Simulation summary

1. Mg2Pb (space group Fm-3m): DFT-PBEsol minimum optical phonon frequency ω$_{min}$ at the Γ point (imaginary modes negative) 173.3 cm-1
2. wurtzite AlP (space group P63mc), +1% uniaxial strain along [11-20]: DFT-PBEsol strain energy per atom 0.768 meV per atom, σ$_{uniaxial}$ (tensile > 0) 1.199 GPa
3. HfTi$_2$VO$_8$ (space group #47), applied [010]–[001] shear of +5.4%: DFT-r2SCAN net magnetization 0.08 μB/atom
4. NaCl-type silver(I) iodide, under biaxial strain of +1.6% in the (001) plane: HSE06@PBE calculated smallest valence-to-conduction band gap at the same k-point 3.465 eV [experimental value: unstrained AgI (wurtzite, P63mc): band gap = 2.8 eV (300 K)]
5. D03 Fe3Ga (space group Fm-3m): WC N(E) within ~0.2 eV of E$_F$ 0.826 states/eV per atom, mean magnitude of the group velocity on the Fermi surface 2.541 10⁵ m/s, degree of spin polarisation around E$_F$ -32.59 %, maximum atom-resolved spin moment 2.334 μB [experimental value: ordered moment = 1.5 μB (for Fe, 298 K, site A)]
6. Al3NP2 (space group I-4m2): PW91 elastic stiffness constant C$_{13}$ 75.83 GPa, elastic stiffness constant C$_{33}$ 130.2 GPa, elastic stiffness constant C$_{44}$ 68.22 GPa, ν$_H$ 0.265, empirically predicted hardness H$_V$ 8.408 GPa, polycrystalline longitudinal sound velocity 8.272 km s⁻¹
7. LiCaGa (space group #187), biaxially strained by -2.4% in the (0001) plane, cell otherwise fixed: DFT (LDA) N(E) within ~0.2 eV of E$_F$ 0.903 states/eV per atom
8. CrMnSe2 (space group P4/mmm): DFT-HSE06 net magnetization 2.25 μB/atom
9. Nd$_2$MnO$_4$ (space group #69), in the unit cell of Nd$_2$CoO$_4$: DFT-HSE06 calculated energy gap 0.00 eV
10. TiWO$_5$ (space group #31), pressurized to 15 GPa: PET-MAD-S 1.6 (machine-learned potential) volume per atom 12.1 Å³ per atom
11. aluminium niobate (space group #65): DFT (LDA) transverse elastic wave velocity in the polycrystal 4.953 km s⁻¹, Debye characteristic temperature from elastic data 760.3 K
12. Sb$_4$SSe$_2$Te$_3$ (space group #8), under biaxial strain of +2% in the (001) plane: PBE+D3(BJ) strain energy per atom 4.230 meV per atom, average in-plane normal stress (+ tensile, − compressive) 1.167 GPa